* L12 Mn3Rh (#221): r2SCAN meta-GGA calculated band gap 0.00 eV
* trigonal Ca4Mg2N3 (#164): r2SCAN meta-GGA formation energy -0.79 eV/atom